- Sr2GeTe2S2 (P21/m): r2SCAN+rVV10 ⟨V_Bader⟩(Sr) 19.7 Å^3, ⟨V_Bader⟩(Ge) 15.5 Å^3, ⟨V_Bader⟩(Te) 43.8 Å^3, ⟨V_Bader⟩(S) 29.2 Å^3
- CsPHSe3 (C2/m): r2SCAN+rVV10 ⟨V_Bader⟩(Cs) 37.8 Å^3, ⟨V_Bader⟩(P) 14.8 Å^3, ⟨V_Bader⟩(H) 4.8 Å^3, ⟨V_Bader⟩(Se) 35.3 Å^3
- Mg2Zr2Ir3 intermetallic (R-3m): DFT-r2SCAN ⟨V_Bader⟩(Mg) 6.5 Å^3, ⟨V_Bader⟩(Zr) 13.5 Å^3, ⟨V_Bader⟩(Ir) 29.7 Å^3
- NaY3SiS7 (P6_3): DFT-r2SCAN ⟨V_Bader⟩(Na) 7.3 Å^3, ⟨V_Bader⟩(Y) 14.8 Å^3, ⟨V_Bader⟩(Si) 5.4 Å^3, ⟨V_Bader⟩(S) 27.0 Å^3
- TiCrPt6 intermetallic (P4/mmm): DFT-r2SCAN ⟨V_Bader⟩(Ti) 8.6 Å^3, ⟨V_Bader⟩(Cr) 9.7 Å^3, ⟨V_Bader⟩(Pt) 16.9 Å^3
- LaInSn6 intermetallic (P4/mmm): DFT-r2SCAN ⟨V_Bader⟩(La) 24.2 Å^3, ⟨V_Bader⟩(In) 23.1 Å^3, ⟨V_Bader⟩(Sn) 28.6 Å^3
- Cs2Rb3NpO6 (cesium rubidium neptunium oxide) (C2/m): DFT-r2SCAN ⟨V_Bader⟩(Cs) 33.9 Å^3, ⟨V_Bader⟩(Rb) 27.6 Å^3, ⟨V_Bader⟩(Np) 13.4 Å^3, ⟨V_Bader⟩(O) 17.0 Å^3
- La3Co2Si4 (lanthanum cobalt silicide) (C2/m): DFT-r2SCAN ⟨V_Bader⟩(La) 22.1 Å^3, ⟨V_Bader⟩(Co) 15.4 Å^3, ⟨V_Bader⟩(Si) 21.0 Å^3
- Sr2SeS (R3m): r2SCAN+rVV10 ⟨V_Bader⟩(Sr) 19.7 Å^3, ⟨V_Bader⟩(Se) 40.3 Å^3, ⟨V_Bader⟩(S) 36.2 Å^3
- Ba4SrAl5Ge (barium strontium aluminum germanide) (P-6m2): DFT-r2SCAN ⟨V_Bader⟩(Ba) 30.0 Å^3, ⟨V_Bader⟩(Sr) 23.8 Å^3, ⟨V_Bader⟩(Al) 27.5 Å^3, ⟨V_Bader⟩(Ge) 55.4 Å^3
- Y5Pd2Sb (I4/mcm): DFT-r2SCAN ⟨V_Bader⟩(Y) 18.9 Å^3, ⟨V_Bader⟩(Pd) 32.7 Å^3, ⟨V_Bader⟩(Sb) 43.2 Å^3
- MgZr2Co2 intermetallic (P4/mbm): DFT-r2SCAN ⟨V_Bader⟩(Mg) 7.2 Å^3, ⟨V_Bader⟩(Zr) 16.2 Å^3, ⟨V_Bader⟩(Co) 23.1 Å^3